First-principles data

1. AuAg2Sn in No. 123, Ag_Au[0], 32-atom cell: vdW-DF-cx density of states within about 0.4 eV of the Fermi level 0.302 states/eV per atom
2. Nb4SnC2P in P-6m2, Bi substituting for Sn, 1 in 4: DFT-PBEsol density of states within about 0.4 eV of the Fermi level 0.431 states/eV per atom
3. LaZrGe in No. 129: DFT (LDA) density of states within about 0.4 eV of the Fermi level 1.253 states/eV per atom
4. La3YPt8 in No. 8: TM (remark: doubtful: the average over energy may be far from the value at the Fermi level itself, and can even change the other way) density of states within about 0.4 eV of the Fermi level 0.508 states/eV per atom
5. TiRhAs in P31m, W substituting for Ti, 1 in 9: DFT-HSE06 density of states within about 0.4 eV of the Fermi level 0.333 states/eV per atom
6. LaYAuZn in No. 216, Ag_Au, 1 in 8: DFT-HSE06 density of states within about 0.4 eV of the Fermi level 0.658 states/eV per atom
7. CaPd4Al6 in No. 187, Ni_Pd (9-fold site), 1 in 12: WC density of states within about 0.4 eV of the Fermi level 0.350 states/eV per atom
8. TiMoSiGe in Pmm2, Al substituting for Ge, 1 in 8: DFT-HSE06 density of states within about 0.4 eV of the Fermi level 0.422 states/eV per atom
9. TaRuPtPd in No. 47, V_Pd[0], 32-atom cell: r2SCAN+D3(BJ)-ATM density of states within about 0.4 eV of the Fermi level 0.579 states/eV per atom
10. Zr2Cu2Zn in No. 127, V_Zn[0], 30-atom cell: DFT-PBEsol density of states within about 0.4 eV of the Fermi level 0.972 states/eV per atom
11. HfPd9Bi2 in P4/mmm, neutral N interstitial, 24-atom cell: BLYP density of states within about 0.4 eV of the Fermi level 0.475 states/eV per atom
12. Sc3PtC in Imma, neutral Sc vacancy (13-fold site), 30-atom cell: DFT-HSE06 (remark: doubtful: a label or description may not fit the structure that was computed) density of states within about 0.4 eV of the Fermi level 0.542 states/eV per atom
13. CrIr5 in No. 123, Ni_Ir (site 2 of 3), 1 in 45: DFT-PBEsol density of states within about 0.4 eV of the Fermi level 0.939 states/eV per atom
14. Ti6CuAl5 in No. 65: HISS density of states within about 0.4 eV of the Fermi level 0.575 states/eV per atom
15. Li2ScMnS4 in No. 10, Ti_Sc, 1 in 4: vdW-DF-cx density of states within about 0.4 eV of the Fermi level 0.250 states/eV per atom, spin polarisation near the Fermi level 72.22 %, net spin moment of the cell 16.93 μB, largest spin moment on one atom 3.799 μB
16. Cu2ZnAlSe4 in No. 121, Si_Al, 1 in 4: DFT-r2SCAN density of states within about 0.4 eV of the Fermi level 0.460 states/eV per atom
17. Ti4NbNi3Ge4 in No. 6, V_Ni[0] (3-fold site), 24-atom cell: r2SCAN+rVV10 density of states within about 0.4 eV of the Fermi level 0.673 states/eV per atom
18. L10 VIr in P4/mmm, Mo substituting for V, 1 in 16: TM density of states within about 0.4 eV of the Fermi level 1.006 states/eV per atom
19. 6H-BaFeO3 in P63/mmc, Rh substituting for Fe (site 1 of 2), 1 in 6: DFT-r2SCAN density of states within about 0.4 eV of the Fermi level 0.263 states/eV per atom, spin polarisation near the Fermi level -25.68 %, net spin moment of the cell 19.02 μB, largest spin moment on one atom 3.800 μB
20. NiCuAl2 in Fm-3m, Zn substituting for Al, 1 in 16: DFT-PBEsol density of states within about 0.4 eV of the Fermi level 0.253 states/eV per atom
21. Ti6CN2 in No. 136, As_N, 1 in 8: DFT-HSE06 density of states within about 0.4 eV of the Fermi level 0.377 states/eV per atom
22. Ba2Pd4SbBi3 in No. 21: DFT-PBEsol density of states within about 0.4 eV of the Fermi level 0.521 states/eV per atom
23. Y5ZrSb6 in C2/m, neutral Y vacancy (site 2 of 3), 36-atom cell: DFT-PBEsol density of states within about 0.4 eV of the Fermi level 0.268 states/eV per atom
24. Th3P4-type La3Se4, P_Se, 6.25% P: HISS density of states within about 0.4 eV of the Fermi level 0.427 states/eV per atom